Q: What does rev-vdW-DF2//r2SCAN+rVV10 give for MoCl5 on fluorinated wurtzite ZnO(10-10), surface F density 11.9 × 10¹⁴ cm⁻² (coverage 0.75 per nm², reacted: split into MoCl4 (on O and Zn) and Cl (on Zn), 1 Mo-Cl bond opened) (remark: not checked against measurements; the surface is metastable, as it has a lower form; other products may be lower)?
A: The ΔE_ads, reactive, from the gas phase (exothermic < 0) is -2.09 eV.

Q: What does rev-vdW-DF2 give for CHCCCHO* dissociation to CHCCCH* + O* at the (100) surface of iridium (remark: this method missed its lab check)?
A: The ETS − EIS, with the adsorbed reactant as initial state is 1.05 eV.

Q: What does transition-state theory on RPBE with PBEsol's prefactor give for the isolated Au adatom on Hf(0001) at an A step (square microfacet) (remark: the same calculation in r2SCAN+rVV10 missed its lab check on barriers; the slab's magnetism may be an artefact)?
A: The step-edge diffusion hop rate per path along the lower side of the step at 25 °C is 560000 s⁻¹, the step-edge diffusion hop rate per path along the lower side of the step at 100 °C is 1.1e+07 s⁻¹, the step-edge diffusion hop rate per path along the lower side of the step at 250 °C is 3.5e+08 s⁻¹ and the step-edge diffusion hop rate per path along the lower side of the step at 400 °C is 2.4e+09 s⁻¹.

Task: estimate the transition-state theory on PBEsol result for the isolated Zr adatom on Pt(111) at an A step (square microfacet) (remark: the same calculation in r2SCAN+rVV10 missed its lab check on barriers; the adatom is metastable, as it's lower once it enters or rearranges the surface).
Answer: single-path rate of terrace migration by hopping at 25 °C 3.8e+09 s⁻¹, single-path rate of terrace migration by hopping at 100 °C 1.5e+10 s⁻¹ and single-path rate of terrace migration by hopping at 250 °C 6.7e+10 s⁻¹